Simulation summary

Formula  Symmetry  System  Method  Remark  Result
monoclinic ZrO2, space group P21/c, doped with gadolinium (6.25% of cation sites) and containing 1.56% compensating oxygen vacancies  -  clamped to the polar phase's (001) plane at -1% biaxial strain, in its own lowest orientation, one quasi-random Zr30Gd2O63 cell  r2SCAN  not checked against measurements  energy relative to the polar orthorhombic Pca2_1 film -25.0 meV per formula unit
lateral O divacancy within one O sublayer of suspended monolayer SnO  -  -  dielectric-dependent range-separated hybrid r2SCAN  such values missed their lab check  donor level (0/1+) above E_v 2.34 eV; donor level (0/1+) below E_c 3.28 eV; charge-state transition energy E(+1/0) on the absolute vacuum scale -4.71 eV; acceptor level (1-/0) above E_v 3.58 eV; acceptor level (1-/0) below E_c 2.04 eV; charge-state transition energy E(0/-1) on the absolute vacuum scale -3.48 eV
AlN(10-10) with 1 ML NH2 atop surface Al and 1 ML H atop surface N (one per site)  -  band of the antisymmetric C-H stretch of CH3 bonded to Si (6 modes per cell) at the reacting site after the step N-H* + SiMe3(NMe2) → N-SiMe3* + HNMe2, 0.9 nm² cell  rev-vdW-DF2  not checked against measurements; the product may have lower forms  integrated IR absorption intensity per cell, polarised along the surface normal 20 km/mol
atomic H adsorbed on Mo(321) precovered with 10.8 O per nm²  -  1.11 nm² cell  r2SCAN+rVV10//rev-vdW-DF2  the same calculation in rev-vdW-DF2 missed its lab check on clean surfaces  formation energy w.r.t. H2 gas -0.84 eV; adsorption energy relative to that on the clean surface (positive = destabilized) 0.05 eV
(Ga, H) co-doped anatase TiO2 (1 Ga_Ti + 1 H_i in 8 f.u.)  -  lowest arrangement found, stress-free, space group P1, the ideal anatase cell's axes a ≤ b  PBEsol on r2SCAN+rVV10 geometries  not checked against measurements  mean Z*_aa(O) -3.12 e; mean O BEC along b -2.95 e; average c-axis Born charge of oxygen -2.62 e; mean Z*_aa(H) 0.80 e; mean H BEC along b 0.43 e; average c-axis Born charge of hydrogen 0.45 e
amorphous InGaZnO4  -  Zn atom (bonded to 4 O; 2.55 Å from the defect) at an O vacancy (charge +2; the missing O was bonded to 2 In and 2 Zn; nearest metals Zn at 2.2 Å, In at 2.3 Å, In at 2.4 Å, Zn at 2.5 Å and Zn at 3.4 Å)  HSE06 on r2SCAN geometries  such values missed their lab check; a learned potential made the glass  C_Q (e²qQ/h) of ⁶⁷Zn 28.4 MHz
the aqueous conversion of [In(C6H5O7)(OH)(H2O)2]⁻ (distorted octahedral, singlet, ligand bound by 1 alcohol OH and 2 carboxyl O, protonated at coordinated alcohol O) to [In(C6H5O7)(OH)(H2O)]⁻ (trigonal bipyramidal, singlet, ligand bound by 1 alcohol O and 2 carboxyl O, protonated at carboxyl O)  -  balanced by liquid water; ligand, in any protonation state: citrate  LC-ωPBE-D3(BJ)/SMD//B3LYP-D4 with no outer waters  not checked against measurements  ΔG⦵ at 25 °C 10.9 kJ mol⁻¹
antipolar orthorhombic (Pbca) Hf0.5Zr0.5O2 where Al occupies 6.25% of the cation sites and the O sublattice has 1.56% compensating and 3.12% uncompensated vacancies  -  stress-free, one quasi-random Hf15Zr15Al2O61 cell  r2SCAN+rVV10  -  cell volume normalized per cation site 32.72 Å3
gaseous LaBr  -  -  r2SCAN-D4//PBE0-D3(BJ)  a ground state's spin is unsure  E(S = 1) − E(S = 0) -3.3 kJ mol⁻¹
the reaction Ti(CH3CH(CH2)CH3)(CH3)Cl2* → Ti(CH3C(CH2)CH3)(CH3)Cl2* + H* on Al-terminated Al3Ti(110)  -  -  rev-vdW-DF2  this method missed its lab check; further bonds break past the saddle  forward barrier E_a,fwd, referenced to the adsorbed reactant 0.92 eV
the gas-phase dissociative ionization e⁻ + Bi(OMe)3 → Bi(OMe)2 + OCH3⁺ (rearranged) + 2 e⁻  -  -  r2SCAN-D4//ωB97X-D3(BJ)  not checked against measurements  0 K thermochemical threshold energy 10.05 eV
gaseous NiI(NH2)  -  name: amidoiodonickel  binary-encounter-Bethe (BEB) theory on Hartree-Fock orbitals with an ωB97M-V threshold  not checked against measurements; Hartree-Fock's electronic state may differ from DFT's  total ionisation cross section σ_ion for 10 eV electrons 0.372 Å²; total ionisation cross section σ_ion for 12 eV electrons 1.50 Å²; total ionisation cross section σ_ion for 15 eV electrons 3.39 Å²; total ionisation cross section σ_ion for 20 eV electrons 5.84 Å²; total ionisation cross section σ_ion for 30 eV electrons 8.76 Å²; total ionisation cross section σ_ion for 50 eV electrons 10.7 Å²
gaseous Mo(MeCp)(CO)2  -  name: dicarbonyl(methylcyclopentadienyl)molybdenum  ωB97X-D3(BJ)  -  Hirshfeld atomic charge of Mo 0.38 e; Hirshfeld charge on the MeCp ligand -0.05 e; net Hirshfeld charge of each carbonyl (CO) ligand -0.16 e; net Hirshfeld spin population at the Mo site 0.72; Hirshfeld spin population on the MeCp ligand 0.09; Hirshfeld spin per CO 0.09
Ta(NtBu)(NEt2)3 adsorbed on hydroxylated anatase TiO2(001), with 4.7 terminal OH per nm²  -  coverage 0.39 per nm², intact  rev-vdW-DF2//r2SCAN+rVV10  not checked against measurements; the real surface's reconstruction is left out; at best metastable, as a reacted form is lower in r2SCAN+rVV10  adsorption energy E_ads (negative = exothermic) -1.15 eV
SiC  P63mc, #186  one V atom in place of Si at a (4,4) stacking fault (quadruple Shockley type) on the (0001) plane, 4H polytype, Zhdanov numbers counted towards the Si face, charge +1, relative to its cubic site in the bulk on the polar fault's lower-energy side  r2SCAN (VASP)  not checked against measurements; uncertain by about 0.01 eV from the potential step across the fault  E_site (hexagonal stacking, 0.9 Å from the fault midplane toward the anion face) 0.125 eV; site energy ΔE in a cubic stacking environment, 1.6 Å from the centre of the planar defect towards the cation-terminated face 0.130 eV; relative energy of the site in a cubic-stacked layer 3.5 Å from the fault centre towards the anion-terminated face 0.081 eV; site energy ΔE in a cubic stacking environment, 4.1 Å from the centre of the planar defect towards the cation-terminated face 0.163 eV; site energy ΔE in a hexagonal (h) stacking environment, 14.2 Å from the centre of the planar defect towards the cation-terminated face 0.267 eV
gaseous SiMe(OH)3  -  name: trihydroxy(methyl)silane  binary-encounter-Bethe (BEB) theory on Hartree-Fock orbitals with an ωB97M-V threshold  not checked against measurements  electron-impact ionization rate constant (Maxwellian EEDF, T_e = 2 eV) 8.4e-17 m³/s; electron-impact ionization rate constant (Maxwellian EEDF, T_e = 3 eV) 9.7e-16 m³/s; electron-impact ionization rate constant (Maxwellian EEDF, T_e = 5 eV) 8.5e-15 m³/s; electron-impact ionization rate constant (Maxwellian EEDF, T_e = 10 eV) 5.6e-14 m³/s
SiO on the Al-terminated (001) surface of θ-phase CuAl2  -  -  optB88-vdW//rev-vdW-DF2  the same calculation in rev-vdW-DF2 missed its lab check on binding energies  ΔG_ads (harmonic approximation, 200 °C, 10 Pa) -1.39 eV; ΔG_ads (harmonic approximation, 300 °C, 10 Pa) -1.14 eV; ΔG_ads (harmonic approximation, 400 °C, 10 Pa) -0.89 eV
low-cristobalite SiO2 (101) facet carrying trimethylsilyloxy groups at 2.4/nm² and OH at 2.4/nm²  -  F atom (bonded to Hf; one of 4 alike) of intact adsorbed HfF4, coverage 0.61 per nm²  HSE06 ΔSCF on r2SCAN+rVV10 geometries  not checked against measurements; one of several forms of this termination  F 1s CLS vs. Hf-bonded F in gas-phase HfF4 -2.46 eV
monoclinic (P21/c) HfO2 with Sc on 6.25% of the cation sites, compensating vacancies on 1.56% of the O sites and uncompensated vacancies on 1.56% of the O sites  -  stress-free, one quasi-random Hf30Sc2O62 cell  r2SCAN+rVV10  not checked against measurements  calculated energy band gap (counting any defect levels) 1.96 eV
zinc-blende InSb  F-43m, #216  Sn at the In position (SnIn)  r2SCAN+rVV10 with HSE06 band edges + a hydrogenic model with r2SCAN's band mass  an unsure finite-size correction; spin-orbit coupling matters here, and is left out; this method missed its lab check  donor level (0/1+) above E_v 0.36 eV; donor level (0/1+) below E_c 0.00 eV
reaction of adsorbed N,N'-dimethylacetamidinate with adsorbed NH3 to give adsorbed N,N'-dimethylacetamidine and adsorbed NH2 on Ru(10-15)  -  HMe-amd: N,N'-dimethylacetamidine, Me-amd: N,N'-dimethylacetamidinate  RPBE//rev-vdW-DF2  -  ΔE‡ from the separately adsorbed reactants 1.01 eV
the reaction Ni(iPr-amd)2(g) + 4 SiH2I2(g) → NiSi2(s) + 2 CH3CH(CH3)NC(CH3)NC(CH3)CH3(g) + 2 SiI4(g) + 5 H2(g)  -  iPr-amd: N,N'-diisopropylacetamidinate  rev-vdW-DF2  this method missed its lab check, putting depositions too far uphill  reaction energy without zero-point or thermal corrections -0.63 eV; free energy change of the reaction at 200 °C, 1 bar of each gas -3.36 eV; free energy change of the reaction at 300 °C, 1 bar of each gas -3.84 eV; free energy change of the reaction at 400 °C, 1 bar of each gas -4.32 eV
Al3Nb  I4/mmm  Ti on Nb's site, D022 structure  RPBE + defect scattering theory  not checked against measurements; only the initial slope, as a whole at.% may add far less; may not be converged with the cell's size  Δρ_0,avg/c in the dilute limit 76.4 μΩ cm per at.%
gas-phase reaction SiH4 + H2O → SiH3(OH) + H2  -  -  PBE0-D3(BJ)  not checked against measurements; the barrier from the reactants' complex may be much higher  Δ‡H (one step, 298 K, from separated reactants) 144.1 kJ mol⁻¹; ΔS‡ (298 K, 1 bar), one step, relative to separated reactants -119 J/(mol K)